Calculated properties

Compound & Symmetry & Case & Theory & Remark & Result \\
\hline
Br-substituted SrO-terminated tetragonal SrTiO$_{3}$(001), initially bare, with 0.8 O per nm² each swapped for 2 Br & - & in-plane supercell area: 1.21 nm2 & r2SCAN+rVV10 & from a provisional projection & mean Br-Sr ICOHP (added Br bonded to 4 Sr) -0.72 eV; mean Br-Sr bond order ICOBI (added Br bonded to 4 Sr) 0.10 \\
surface reaction AlH$_{2}$* + NiCl$_{2}$* ⟶ AlH$_{2}$Cl* + NiCl* on the Al-terminated Ni$_{2}$Al$_{3}$(10$\bar{1}$1) slab & - & - & harmonic transition-state theory on rev-vdW-DF2 & this method missed its lab check on barriers & log10 of the forward rate constant in s⁻¹ (200 °C, per site at unit coverages) 5.0; log10 of the forward rate constant in s⁻¹ (300 °C, per site at unit coverages) 6.4; log10 of the forward rate constant in s⁻¹ (400 °C, per site at unit coverages) 7.4; log10 of the backward rate constant in s⁻¹ (300 °C, per site at unit coverages) 5.3 \\
H-passivated InN(0001), except at the reaction site & - & reaction H2O(g) + C2H5* → OH* + C2H6(g) (exchange with a surface group; the molecule's H atom bonds to the surface group's C atom, and the rest of the molecule stays on the surface) at a surface In atom, H adatoms at 0.75 per surface atom, one of them on an adjacent In, 1.30 nm² cell & transition-state theory on RPBE//r2SCAN+rVV10 & not checked against measurements & log10 of the rate of crossing the barrier in s⁻¹ (from the gas at 1 Torr, per free site, 400 °C) 0.6; log10 of the rate of crossing the barrier in s⁻¹ (from the gas at 1 Torr, per free site, 550 °C) 1.0; log10 of the rate of crossing the barrier in s⁻¹ (from the gas at 1 Torr, per free site, 700 °C) 1.2; log10 of the rate constant of crossing the barrier in s⁻¹ (from the adsorbed state, 400 °C) 7.2; log10 of the rate constant of crossing the barrier in s⁻¹ (from the adsorbed state, 550 °C) 8.2; log10 of the rate constant of crossing the barrier in s⁻¹ (from the adsorbed state, 700 °C) 8.9 \\
HZO & Pc & pair made of Sr incorporated on the Hf sublattice and Sc incorporated on the Hf sublattice, polar orthorhombic phase, Hf and Zr in alternate (001) planes, charge -1, atom: Sc with 8 O at 2.00 to 2.71 Å, part of the defect & HSE06 ΔSCF on r2SCAN geometries & such values missed their lab check, which had only other elements & core-level Sc 2p binding-energy shift (relative to Sc on Hf's site at charge -1) 0.02 eV \\
first intermediate in the aqueous cleavage of the Si-Si bond of SiH3-SiH3 (a cluster model of silicon) by HF2⁻ & - & 4 further explicit waters, etchant at 1 mol/L, associative path; at this point: adduct & B3LYP-D4/C-PCM & - & Si-Si distance (bond to the leaving group) 2.444 Å; Si-F distance (new bond) 1.919 Å; angle between the new bond and the bond to the leaving group 178 degrees \\
the reactant complex of the gas-phase abstraction Co(acac)2 + CH3 → Co(CH3C(O)CHC(CH2)O)(acac) + CH4 & - & quintet; acac: acetylacetonate & ωB97M-V//ωB97X-D3(BJ) & not checked against measurements & enthalpy at 298 K relative to the separated reactants -6.5 kJ/mol \\
molybdenum monocarbide & P$\bar{6}$m2 & Bi diffusion by exchange with a vacancy, substituting for Mo, as a complex with a vacant Mo site & RPBE on r2SCAN geometries & not checked against measurements; activation energies built on it missed their lab check & migration barrier (in all three dimensions) 3.51 eV; top of the highest hop in which the guest moves (above the lowest guest-vacancy pair) 1.47 eV \\
Y/P co-doped tetragonal HfO$_{2}$ (P42/nmc) with 6.25% Y and 6.25% P on the cation sites & - & fully relaxed Hf$_{28}$Y$_{2}$P$_{2}$O$_{64}$ supercell, one special quasi-random structure & r2SCAN+rVV10 & this method missed its lab check; the tetragonal cell is distorted, and is tetragonal only on average & mean static permittivity (at fixed strain) 30.7; lowest principal static permittivity (at fixed strain) 22.0; middle principal static permittivity (at fixed strain) 33.6; highest principal static permittivity (at fixed strain) 36.6 \\